Calculated properties

| crystal | theory | O₂ dissociation energy barrier ΔE‡ [eV] | dissociative adsorption energy of O₂ [eV] | work function before O₂ adsorption [eV] |
|---|---|---|---|---|
| O₂ on Rh(111) at zero precoverage | HSE06 (VASP) | 0.0076 | -3.11 | 4.89 |
| O₂ on Ru(0001) at an oxygen coverage of 1/2 ML | HSE06 (VASP) | 0.88 | -3.30 | 6.03 |